Calculated properties

1. GaSiP3 (Pnma): r²SCAN mean atoms-in-molecules (AIM) charge on Ga 0.97 e, mean atoms-in-molecules (AIM) charge on Si 2.07 e, mean atoms-in-molecules (AIM) charge on P -1.01 e